DFT results

Formula & Space group & Theory & SiGe–SnGe mixing energy (F$\bar{4}$3m endmembers as reference) [meV per atom] \\
\hline
ordered Sn$_{0.125}$Si$_{0.375}$Ge$_{0.5}$ & #215 & revPBE & 41.60 \\